At the r2SCAN level, an interstitial chlorine atom (Cl_i) in NbB2 (P6/mmm, #191) (most stable site, Cl next to 1 B) (remark: the real crystal is probably full of vacancies, unlike this ideal one) shows a shortest chlorine-boron distance of 1.73 angstrom and a d(Cl–nearest ideal B site) of 1.17 angstrom.